crystal, symmetry, theory, volume [Å³/atom]
Al3 Mg1 Sr1, I-4m2, r²SCAN, 24
In2Ga2As3Sb, R3m, HSE06, 27